{"formula": "Co1 Pd2 Zn1", "sg": "P4mm", "case": "+1.5% biaxial strain in the (001) plane", "xc": "LDA", "calculated band gap [eV]": 0.00}